At the DFT-HSE06 level, BiNaSe2 [I41/amd] shows a HSE06 Fermi surface complexity factor for electrons of 20.5, a smallest principal electron effective mass (HSE06) of 0.07 m₀, a m_e* (HSE06, heaviest direction) of 0.99 m₀, a HSE06 minimum direct CB1–CB2 splitting near the CBM of 0.30 eV, an assured N_v*K* for electrons (HSE06) of 20.5 and an assured electron density-of-states effective mass (HSE06) of 0.74 m₀.
According to DFT-HSE06, O2SnZn [Cmc21] has a HSE06 Fermi surface complexity factor for electrons of 2.3, a smallest principal electron effective mass (HSE06) of 0.30 m₀, a m_e* (HSE06, heaviest direction) of 0.88 m₀, a HSE06 minimum direct CB1–CB2 splitting near the CBM of 0.03 eV, an assured N_v*K* for electrons (HSE06) of 2.3 and an assured electron density-of-states effective mass (HSE06) of 0.82 m₀.
At the DFT-HSE06 level, InSiPS [Pmn21] shows a HSE06 Fermi surface complexity factor for electrons of 2.2, a smallest principal electron effective mass (HSE06) of 0.27 m₀, a m_e* (HSE06, heaviest direction) of 1.28 m₀, a HSE06 minimum direct CB1–CB2 splitting near the CBM of 0.22 eV, an assured N_v*K* for electrons (HSE06) of 2.2 and an assured electron density-of-states effective mass (HSE06) of 0.71 m₀.
According to DFT-HSE06, AlCOSc [P3m1] has a HSE06 Fermi surface complexity factor for electrons of 7, a smallest principal electron effective mass (HSE06) of 0.41 m₀, a m_e* (HSE06, heaviest direction) of 3.36 m₀, an assured N_v*K* for electrons (HSE06) of 7, an assured electron density-of-states effective mass (HSE06) of 2.11 m₀ and a minimum vertical separation between the two lowest conduction bands near the CBM (HSE06, up to 5 eV) of 3.18 eV.